Computed values

With RPBE//r2SCAN+rVV10, we obtain for the reaction O-SiMeCl2* + NH3 → O-SiMeCl(NH2)* + HCl (co-reactant's ligand exchange; following O-H* + SiMeCl3 → O-SiMeCl2* + HCl; the grafted Si is bonded to one O of the surface) on α-cristobalite SiO<sub>2</sub>(101) surface with 4.9 single silanol groups/nm² (simulation box cross-sectional area: 1.63 nm2) (remark: r2SCAN+rVV10 missed its lab check on barriers) an activation barrier (from the adsorbed state) of 1.01 eV, a transition-state energy (relative to the separated reactants) of 0.62 eV, a reverse barrier (from an intermediate) of 0.63 eV and an overall barrier (largest rise from any state to a later one, desorption included) of 1.01 eV.